Calculated properties

We ran r²SCAN+rVV10 on Br2 on a distorted clean cubic TaN(100) surface (coverage 0.65 per nm², reacted: split into 2 × Br (on Ta), 1 Br-Br bond opened) (remark: this method missed its lab check; the thin slab distorts; the surface is metastable, as it has a lower form) and found that its E_ads for reactive adsorption from the gas phase (negative if exothermic) is -5.74 eV.